Simulation summary

Task: estimate the r²SCAN result for a neutral N-site vacancy (V_N) in YZr₂N₂ in #71.
Answer: vacancy-induced change in total magnetic moment 0.00 μ_B